Within DFT (PBEsol), a Zr_Ti center in Ti₂Pd₅ (P1̄) (1 out of 8) is found to have a substitution energy of -0.23 eV.